DFT results

PBEsol gives orthorhombic Ta<sub>3</sub>NaN<sub>5</sub> (Cmcm, orthorhombic) a net magnetic moment μ of 0.00 Bohr magnetons per atom.
HSE06 gives CsNaS3 (Cmc21) a net magnetic moment μ of 0.00 Bohr magnetons per atom.
r2SCAN+rVV10 predicts that orthorhombic Na<sub>5</sub>PS<sub>4</sub>F<sub>2</sub> (Amm2, orthorhombic) has a net magnetic moment μ of 0.00 Bohr magnetons per atom.
r2SCAN+rVV10 gives KCl a net magnetic moment μ of 0.00 Bohr magnetons per atom.
HSE06+D3 predicts that trigonal Sn<sub>2</sub>Sb<sub>2</sub>Te<sub>4</sub>S (P-3m1, trigonal) has a net magnetic moment μ of 0.00 Bohr magnetons per atom.
r2SCAN predicts that rhombohedral PdCaF<sub>6</sub> (R-3, rhombohedral) has a net magnetic moment μ of 0.00 Bohr magnetons per atom.
r2SCAN+rVV10 gives α-AlF<sub>3</sub> (R-3c, rhombohedral) a net magnetic moment μ of 0.00 Bohr magnetons per atom.
r2SCAN+rVV10 gives orthorhombic GeB<sub>31</sub>N<sub>32</sub> (Imm2, orthorhombic) a net magnetic moment μ of 0.00 Bohr magnetons per atom.
r2SCAN+rVV10 predicts that orthorhombic Rh<sub>7</sub>Ru<sub>5</sub> (Cmmm, orthorhombic) has a net magnetic moment μ of 0.00 Bohr magnetons per atom.
r2SCAN predicts that hexagonal Sn<sub>3</sub>Cu<sub>3</sub>Zr<sub>3</sub>H<sub>2</sub> (P-62m, hexagonal) has a net magnetic moment μ of 0.00 Bohr magnetons per atom.
r2SCAN predicts that orthorhombic Pt<sub>3</sub>CaBa<sub>2</sub>O<sub>6</sub> (Fmmm, orthorhombic) has a net magnetic moment μ of 0.00 Bohr magnetons per atom.
r2SCAN+rVV10 gives hexagonal Bi<sub>5</sub>MgTh<sub>3</sub> (P6<sub>3</sub>/mcm, hexagonal) a net magnetic moment μ of 0.04 Bohr magnetons per atom.